First-principles data

PBEsol, quasi-harmonic to first order predicts that CaPdHg2In2 in Pmma has a mean linear thermal expansion at 300 K by PBEsol of 22.6 10⁻⁶/K, a mean Grüneisen parameter at 300 K by PBEsol of 2.21 and a thermal pressure coefficient at 300 K by PBEsol of 4.03 MPa/K.

PBEsol, quasi-harmonic to first order gives Ti2AlC MAX phase in P63/mmc a mean linear thermal expansion at 300 K by PBEsol of 6.8 10⁻⁶/K, a mean linear thermal expansion from 300 to 1000 K by PBEsol of 7.9 10⁻⁶/K, a mean Grüneisen parameter at 300 K by PBEsol of 1.21 and a thermal pressure coefficient at 300 K by PBEsol of 2.90 MPa/K. Experimentally, it has a linear thermal expansion coefficient of 8.1 10⁻⁶/K (average over a and c axes, X-ray diffraction).

PBEsol, quasi-harmonic to first order gives LuCuGe in P63mc, No. 186 a mean linear thermal expansion at 300 K by PBEsol of 13.4 10⁻⁶/K, a mean linear thermal expansion from 300 to 1000 K by PBEsol of 13.8 10⁻⁶/K, a mean Grüneisen parameter at 300 K by PBEsol of 1.80 and a thermal pressure coefficient at 300 K by PBEsol of 4.15 MPa/K.

PBEsol, quasi-harmonic to first order gives lanthanum hexaboride (LaB6) in Pm-3m, No. 221 a mean linear thermal expansion at 300 K by PBEsol of 5.3 10⁻⁶/K, a mean linear thermal expansion from 300 to 1000 K by PBEsol of 7.4 10⁻⁶/K and a mean Grüneisen parameter at 300 K by PBEsol of 1.24. Measurements on it find a linear thermal expansion coefficient of 6.4 10⁻⁶/K (cubic, ceramic).

PBEsol, quasi-harmonic to first order predicts that DyMg5CuAg3 in P4mm, No. 99 has a mean linear thermal expansion at 300 K by PBEsol of 20.7 10⁻⁶/K, a mean Grüneisen parameter at 300 K by PBEsol of 1.67 and a thermal pressure coefficient at 300 K by PBEsol of 3.48 MPa/K.